Compound  Symmetry  System  Theory  Remark  Result
ordered Sr₂Mg₀.₅Zn₀.₅Sb₁.₅As₀.₅  Cm  -  HSE06  -  mean bond length at the Sb site for 2-fold coordination 2.878 Å; mean bond length at the As site for 2-fold coordination 2.681 Å
Hf6Al2N  Fm-3m  neutral N vacancy, 36-atom cell  PBEsol  -  mean density of states in a window of roughly ±0.4 eV centred on E_F 0.739 states/eV per atom
MnRh2In  Fm-3m  Pb substituting for In, 1 in 8  r2SCAN+rVV10  not the ground state  substitution energy 0.60 eV
Ta₅Nb₄Pt  P4/mmm  -  PET-OMat-S (machine-learned potential)  without LO-TO splitting  maximum zone-center phonon frequency (no LO-TO splitting) 208 cm^-1
Hf₃O  P6₃22  (112̄0) surface, film thickness 11.0 Å  PBEsol  -  surface energy 2.57 J m⁻²
Cu₇Al₃  C2/m  (110) surface, film thickness 14.3 Å  PBEsol  -  mean density of states in a window of roughly ±0.2 eV centred on E_F 0.297 states/eV per atom
ordered In₀.₂₅Ga₀.₂₅Al₀.₅N  P3m1  neutral indium vacancy (site 2 of 2), 48-site supercell, all Δμ = 0 relative to the elemental phases  PBEsol  -  formation enthalpy 5.64 eV
HfTaC₂  P4/nmm  (110) surface, film thickness 9.0 Å  r2SCAN+SOC  -  vacuum work function 3.52 eV